Simulation summary

| Formula | Space group | Case | Functional | Remark | Result |
|---|---|---|---|---|---|
| hydrogen interstitial (H_i) in a-In-Ga-Zn-O with In:Ga:Zn = 1:4:1 | - | mean over sites | HISS + transition-state theory with r2SCAN prefactors | a learned potential made the glass; not checked against measurements; in r2SCAN it would probably ionise first at some sites; a larger cell would probably lower r2SCAN's barrier at some sites | log10(k/s⁻¹) for the lowest-barrier M–H → hydroxyl conversion at 100 °C, q = -1 -5.4; log10(k/s⁻¹) for the lowest-barrier M–H → hydroxyl conversion at 250 °C, q = -1 0.0 |
| scission of SiH3N(CH3)2* into N(CH3)2* and SiH3* on Si-terminated MoSi2 (112) in its tetragonal form, precovered with 6.5 Br atoms per nm² | - | 1.24 nm² cell | optB88-vdW//rev-vdW-DF2 | the same calculation in rev-vdW-DF2 missed its lab check on clean surfaces' barriers; the surface itself rearranges; the layer rearranges into a higher form than its reference, and a lower one may exist; the layer has a lower arrangement that the search missed; the barrier may be too high, as the path starts above the reactants' lowest state | intrinsic activation energy of the surface step, from the adsorbed reactant 1.81 eV |
| β-Si3N4 | P63/m | N monovacancy next to the H interstitial, on the N site with 3 Si neighbours at a mean 1.73 Å, net spin 1 μB at charge +1 and 0 μB at charge 0, in a metastable form at charge 0 | HSE06 + one-dimensional multiphonon theory | one charge is never the lowest (negative U); such values missed their lab check badly, and real capture can be far faster | σ_p (direct multiphonon, 300 K, q = 0) 9.6e-18 cm²; σ_p (direct multiphonon, 150 K, q = 0) 1.2e-17 cm²; σ_p (direct multiphonon, 450 K, q = 0) 8.9e-18 cm²; C_p (300 K, direct multiphonon capture, defect charge q = 0 before capture) 1.1e-10 cm³/s; E_a(σ_p) near 300 K, q = 0 before capture -0.01 eV |
| zircon-type ZrSiO4 | - | La-on-Zr substitution next to the H interstitial, charge +2, spin 1, about C1 symmetry, nucleus: H with 1 O at 0.99 Å and 1 La at 2.67 Å, part of the defect, 6.53 Å from the atom with the most spin | DD-PBE0 on HSE06 geometries | the defect's images may have set the spin's place | isotropic ¹H HFCC a_iso -0.02 MHz; ¹H anisotropic hyperfine constant b (A∥ = a + 2b) 0.20 MHz; integrated spin magnetization in the atom's Voronoi volume 0.000 electrons |
| bulk crystalline ZnF2 | P42/mnm | etch reaction ZnF2(s) + Hacnac(g) → ZnF(acnac)(g) + HF(g) (acnac = 4-iminopent-2-en-2-olate) | HSE06-D3(BJ)//r2SCAN+rVV10 | only r2SCAN+rVV10 has a lab check's verdict | overall reaction energy, normalised to the number of atoms removed 1.97 eV |
| Ir_Si in NbSi2(10-12) (Si-terminated, top-plane site) | - | Ir relaxes off the site | rev-vdW-DF2 | this method missed its lab check on pure metals | substitutional energy of Ir at the Si site (μ_Ir and μ_Si from the pure solids) 1.49 eV; segregation energy E_seg with respect to the same type of site at a depth of 4.1 Å (negative if this site is favoured) 0.04 eV |
| amorphous oxide of In and Zn in the atomic ratio 2:1 | - | O atom (neighbours Zn at 1.98 Å (which has 4 O), In at 2.16 Å (6 O), In at 2.19 Å (6 O), In at 2.30 Å (6 O)), defect-free, quenched sample 6, 1 eV broadening, energy scale calibrated to ZnO's measured peak | r2SCAN with a full core hole | such values missed their lab check; a learned potential made the glass | oxygen K-edge photoabsorption onset (defined by σ reaching 0.25 Mb) 531.72 eV; O K-edge absorption centroid position in the 528–548 eV window 538.20 eV; energy of the 1st of 4 peaks in the oxygen K-edge X-ray absorption spectrum 533.6 eV; hν at the 2nd of 4 O K-edge absorption maxima 536.9 eV; energy position of peak 3 of 4 in the O K-edge absorption spectrum 539.5 eV; energy of the 4th of 4 peaks in the oxygen K-edge X-ray absorption spectrum 545.2 eV |
| HfZrO4 | Pc | Ta on Hf's site next to a vacancy of Zr, polar orthorhombic phase, Hf and Zr in alternate (001) planes, charge -1, atom: Zr with 6 O at 2.00 to 2.27 Å, 3.8 Å from the defect | PBEsol ΔSCF on r2SCAN geometries | such values missed their lab check, which had only other elements | ΔE_B(Zr 3d) relative to the perfect crystal -0.05 eV |
| rutile TiO2 | - | Al-on-Ti substitution next to the H interstitial, charge -1, spin 1/2, about C1 symmetry, nucleus: Al with 6 O at 1.87 to 1.97 Å, part of the defect, 3.49 Å from the atom with the most spin | HSE06 | the isotropic part lacks core polarization | isotropic hyperfine parameter a for ²⁷Al 0.14 MHz; ²⁷Al dipolar hyperfine coupling b (A_∥ = a_iso + 2b) 0.34 MHz |
| 2×2 Al-adatom reconstruction of clean AlN(0001) | - | reaction AsH3(g) → AsH2* + H* (dissociative adsorption; AsH2 goes to the Al rest atom and H to the Al adatom) at an adatom and the nearest rest atom (bare Al and bare Al), 1.00 nm² cell | r2SCAN+rVV10 | its k-points omit Γ, so the gap may be too wide | E_HOMO (slab, vs. vacuum, before reaction) -4.51 eV; slab ε_LUMO referenced to the vacuum level (before reaction) -3.00 eV |
| rutile GeO2 | - | N-on-O substitution next to a Si-on-Ge substitution, charge 0, spin 1/2, about C2v symmetry, nucleus: O with 3 Ge at 1.87 to 1.90 Å, 2.88 Å from the atom with the most spin, mean of 2 alike | HSE06 | - | isotropic ¹⁷O HFCC 2.76 MHz; anisotropic part b of the ¹⁷O hyperfine interaction (A∥ = a_iso + 2b) 0.28 MHz; ¹⁷O quadrupolar coupling constant C_Q 7.81 MHz; quadrupolar asymmetry parameter η_Q 0.20; integrated spin magnetization in the atom's Voronoi volume -0.004 electrons; integrated p spin density inside the atomic PAW sphere -0.003 electrons |
| C2H6 on clean hexagonal La2O3(0001) | - | coverage 0.83 per nm², intact | ωB97M-V//r2SCAN+rVV10 | - | adsorption energy E_ads (negative = exothermic) -0.30 eV |